Q: What does HSEsol give for NaMnVF6 (No. 102) (-0.5% isotropic strain within the (001) plane)?
A: The net magnetic moment is 0.8 μB per atom.

Task: estimate the PBE+U result for Ba4CrW2O12 (No. 166).
Answer: net magnetic moment 0.1 μB per atom

Task: estimate the LAK result for La2MnHfO6 (No. 123) (under an applied pressure of 6 GPa).
Answer: net magnetic moment 0.4 μB per atom

Task: estimate the DFT-PBE result for CrFeSeTe (P3m1).
Answer: net magnetic moment 1.0 μB per atom